{"compound": "Ba4S3Se", "space_group": "Pm-3m", "system": "on the lattice of Sr4S3Se", "method": "HISS+SOC", "theoretical minimum direct band gap [eV]": 2.711}
{"compound": "rutile tin dioxide", "space_group": "P4_2/mnm", "system": "-0.75% biaxial strain in the (100) plane", "measured": "SnO2 (P42/mnm): band gap 3.6 eV (n-type)", "method": "GLLB-SC", "theoretical minimum direct band gap [eV]": 3.377}
{"compound": "ClH6IO2", "space_group": "R3m", "system": "-3% biaxial strain in the (0001) plane, other dimensions held", "method": "HSE06+D3", "theoretical minimum direct band gap [eV]": 5.682, "elastic strain energy [meV/atom]": 4.343, "mean in-plane stress (negative in compression) [GPa]": -1.377}
{"compound": "AlCsSe2", "space_group": "Ama2", "system": "on the lattice of CsAlTe2", "method": "DFT-HSE06", "theoretical minimum direct band gap [eV]": 3.120}
{"compound": "Ag2SiTe3", "space_group": "P2_1/c", "method": "DFT-r2SCAN", "theoretical minimum direct band gap [eV]": 1.046}
{"compound": "AsB4PSb2", "space_group": "I-42m", "method": "DFT-HSE06", "theoretical minimum direct band gap [eV]": 1.379}
{"compound": "Bi2CaO6Sn", "space_group": "R3", "system": "+0.5% uniaxial strain along [11-20]", "method": "HSE12", "theoretical minimum direct band gap [eV]": 4.801, "elastic strain energy [meV/atom]": 0.107, "uniaxial stress σ (positive in tension) [GPa]": 0.345}
{"compound": "lead sesquioxide", "space_group": "P2_1/c", "system": "at 8 GPa", "method": "DFT-HSE06", "theoretical minimum direct band gap [eV]": 2.165}
{"compound": "NiAs-type barium oxide", "system": "-3% biaxial strain in the (11-20) plane, other dimensions held", "measured": "unstrained BaO (NaCl type, Fm-3m): smallest direct gap 3.98 eV (single crystal, 2 K, direct gap at X point)", "method": "sX-LDA", "theoretical minimum direct band gap [eV]": 3.473, "elastic strain energy [meV/atom]": 26.45, "mean in-plane stress (negative in compression) [GPa]": -7.248}
{"compound": "As4HgSc4Se", "space_group": "R3m", "method": "DFT-r2SCAN", "theoretical minimum direct band gap [eV]": 1.735}
{"compound": "MgCdS2", "space_group": "R3m", "system": "+1% uniaxial strain along [0001]", "method": "GW (G0W0@HSE06)", "theoretical minimum direct band gap [eV]": 3.511}
{"compound": "CdMg2Se2Te2Zn", "space_group": "Pmm2", "method": "DFT-HSE06", "theoretical minimum direct band gap [eV]": 2.163}
{"compound": "Au2Ba4OS7Sr", "space_group": "Cm", "system": "+3% biaxial strain in the (100) plane, other dimensions held", "method": "DFT-HSE06", "theoretical minimum direct band gap [eV]": 1.191}
{"compound": "Ca2ZrTiO6", "space_group": "C2/m", "system": "on the lattice of Sr2ZrTiO6", "method": "r2SCAN0", "theoretical minimum direct band gap [eV]": 5.344}
{"compound": "calcium nitride", "space_group": "C2/m", "measured": "Ca3N2 (α, anti-bixbyite, Ia-3): band gap 1.55 eV", "method": "HSEsol", "theoretical minimum direct band gap [eV]": 2.535}
{"compound": "KO2RbTl2", "space_group": "Cm", "system": "-1.6% biaxial strain in the (010) plane", "method": "DFT-HSE06", "theoretical minimum direct band gap [eV]": 2.579}
{"compound": "indium tantalate", "space_group": "C2/m", "method": "DD-PBE0", "theoretical minimum direct band gap [eV]": 6.524}
{"compound": "BiLaO2Se", "space_group": "P2_1/m", "system": "+3% uniaxial strain along [001], other dimensions held", "method": "MN12-L", "theoretical minimum direct band gap [eV]": 2.317}
{"compound": "Br2CdCl4CsIn", "space_group": "C2", "system": "on the lattice of CsZnInBr2Cl4", "method": "DFT-r2SCAN", "theoretical minimum direct band gap [eV]": 3.936}
{"compound": "CuAl4GaO8", "space_group": "R3m", "method": "HSEsol", "theoretical minimum direct band gap [eV]": 2.437}
{"compound": "RbHgScF6", "space_group": "P312", "system": "-1.2% uniaxial strain along [11-20]", "method": "DFT (LDA)", "theoretical minimum direct band gap [eV]": 3.363}
{"compound": "BaMgSe2", "space_group": "Cmcm", "method": "DFT-PBEsol", "theoretical minimum direct band gap [eV]": 1.966}
{"compound": "In2BP3", "space_group": "I-4m2", "method": "LAK", "theoretical minimum direct band gap [eV]": 0.869}
{"compound": "NbIrPb", "space_group": "F-43m", "system": "on the lattice of NbIrSn", "method": "N12-SX", "theoretical minimum direct band gap [eV]": 2.235}